Simulation summary

Within DFT-r2SCAN, Nb₂IrZn₃ (space group P6₃/mmc) is found to have a crystal density of 10.64 g/cc, a cohesive energy of 4.37 eV atom⁻¹ and a DOS(EF) of 0.51 per eV per atom. Within DFT-r2SCAN, Li₂NiN (space group P4/mmm) is found to have a crystal density of 2.54 g/cc, a cohesive energy of 3.55 eV atom⁻¹ and a DOS(EF) of 0.18 per eV per atom. CdNiO₃ (space group R3̄) was studied in DFT-r2SCAN, where its crystal density equals 6.70 g/cc, its energy relative to competing phases equals 50 meV atom⁻¹ and its cohesive energy equals 3.89 eV atom⁻¹. LiMnP (space group Pnma) was studied in DFT-r2SCAN, where its crystal density equals 3.37 g/cc, its energy relative to competing phases equals 14 meV atom⁻¹ and its cohesive energy equals 3.48 eV atom⁻¹. Measurements on LiMnP (LiMnP type, P4/nmm) find a density of 3.05 g/cm³ (measured density). Nb₂MoGe₂ (space group P4/mbm) (spin polarization neglected) was studied in DFT-r2SCAN, where its crystal density equals 8.74 g/cc, its cohesive energy equals 5.58 eV atom⁻¹ and its DOS(EF) equals 0.56 per eV per atom. Within DFT-PBE, SrNbN₂ (space group R3̄m) (spin polarization neglected) is found to have a crystal density of 6.47 g/cc, a cohesive energy of 5.73 eV atom⁻¹ and a DOS(EF) of 0.47 per eV per atom. CsScSe2 (space group R-3m) was studied in DFT-PBE, where its crystal density equals 4.70 g/cc, its energy relative to competing phases equals -94 meV atom⁻¹ and its cohesive energy equals 4.09 eV atom⁻¹. Within DFT-PBE, L12 ScIr₃ (space group Pm3̄m) is found to have a crystal density of 16.85 g/cc, an energy relative to competing phases of -41 meV atom⁻¹, a cohesive energy of 7.13 eV atom⁻¹ and a DOS(EF) of 1.17 per eV per atom.